First-principles data

Crystal & Space group & Case & Functional & Result \\
\hline
C2 Ta1 Ti1 & No. 166 & - & GGA-PBE & electronic density of states near the Fermi level (within about 0.2 eV) 0.294 states/eV per atom; average electron speed at the Fermi level 6.831 10⁵ m/s \\
C1 Hf4 N1 & No. 65 & (100) facet, 11.4-Å-thick slab & GGA-PBEsol & electronic density of states near the Fermi level (within about 0.2 eV) 0.668 states/eV per atom \\
Ge1 Ni1 Pd1 Si1 & No. 26 & - & GGA-PBEsol & electronic density of states near the Fermi level (within about 0.2 eV) 0.267 states/eV per atom \\
ordered Hf0.5Ti0.5N & No. 123 & (110) facet, 6.5-Å-thick slab & LDA & electronic density of states near the Fermi level (within about 0.2 eV) 0.443 states/eV per atom \\